First-principles data

[LAK on r²SCAN geometries] amorphous InGaZnO4 of low density (5.53 g/cm³), O atom (bonded to 2 Ga and 1 Zn at 1.87 to 1.93 Å), defect-free, quenched sample 2 (remark: such values missed their lab check; a learned potential made the glass): ¹⁷O quadrupolar coupling constant C_Q = 4.23 MHz